{"formula": "Li4Sr3Sb4", "sg": "No. 71", "xc": "r²SCAN+rVV10", "ΔHf [eV atom⁻¹]": -1.04}